1. BaTiTe2H2 (Pmm2): HSE03 theoretical lowest direct bandgap 0.534 eV
2. ordered Sn₀.₂₅Ge₀.₇₅ (P3̄m1), (0001)-plane biaxial strain: +1.5%: DFT-PBEsol (remark: without LO-TO splitting) maximum zone-center phonon frequency (no LO-TO splitting) 264 1/cm
3. CsSrF3 (Pm-3m), on the lattice of CsHgF3: DFT-PBE theoretical lowest direct bandgap 6.590 eV
4. AgGaAsCl (I212121): DFT-PBE Voigt–Reuss–Hill shear modulus 13.04 GPa, E_Hill 32.96 GPa, Poisson's ratio (Voigt–Reuss–Hill average) 0.264, longitudinal wave speed c_L in a polycrystal 2.994 km/s, transverse acoustic velocity v_T in polycrystalline form 1.695 km/s